At the HSEsol level, the (010) surface of ScInZnSe3 in P21/m (7.8 Å film) shows an ionisation energy of 5.25 eV.
At the LAK level, the (001) surface of GeSi4 in I41/amd (13.7 Å film, hydrogen-capped) shows an ionisation energy of 5.08 eV.
At the HISS level, the (1 0 0) surface of AgS$_{2}$Y in C2 (10.0 Å film) shows an ionisation energy of 7.05 eV.
According to PBEsol, the (0 1 0) surface of CaP$_{4}$Sr$_{2}$ in Fdd2 (12.8 Å film) has an ionisation energy of 3.31 eV.